r2SCAN+rVV10 gives the reaction [C5H7O2]* + HfCp2Cl2 → Cl* + [C5H7O2]Hf(C5H5)2Cl* (HfCp2Cl2 = dichlorobis(cyclopentadienyl)hafnium) at a full inhibitor layer of acetylacetone (enol) (bound by Hacac → C5H7O2* + ½ H2; 2.5 per nm²) on Ru(0001) (clean surface) (1.57 nm² periodic slab model) (remark: an unconfirmed saddle) a r‡(Hf–O) for the reacting atoms of 3.11 angstrom, a r‡(Hf–Cl) for the reacting atoms of 2.58 angstrom and a r‡(Cl–Ru) for the reacting atoms of 2.60 angstrom.
r2SCAN+rVV10 predicts that the reaction [C5H9O2]* + HfCl4 → Cl* + [C5H9O2]HfCl3 at a full inhibitor layer of pivalic acid (bound by tBuCOOH + NH2* → C5H9O2* + NH3; 3.4 per nm²), less one molecule per cell, on amorphous Si3N4 with 4.3 NH2 and 4.3 NH per nm² (1.16 nm² cell) (remark: an unconfirmed saddle; one patch of a glass that a learned potential made; the slab has a lower form) has a r‡(Hf–O) for the reacting atoms of 2.22 angstrom, a r‡(Cl–Si) for the reacting atoms of 2.78 angstrom, a r‡(Hf–Cl) for the reacting atoms of 2.46 angstrom and a r‡(O–Si) for the reacting atoms of 2.71 angstrom.